Calculated properties

Compound, System, Method, Cadmium–sulfur separation along the bond to the leaving group [Å], Imaginary frequency magnitude [1/cm]
second transition state of Cd-S bond breaking during aqueous etching of CdS with HF (modeled by the Cd(OH)(H2O)2-SH cluster), "3 further explicit waters, etchant at 1 mol/L, a path on which the metal first binds the new group; at this point: Cd-S breaks", B3LYP-D4/C-PCM, 3.556, 51
second transition state of Cd-S bond breaking during aqueous etching of CdS with HCl (modeled by the Cd(OH)(H2O)2-SH cluster), "3 further explicit waters, etchant at 1 mol/L, its parts already together, a path on which the metal first binds the new group; at this point: Cd-S breaks", B3LYP-D4/C-PCM, 3.497, 60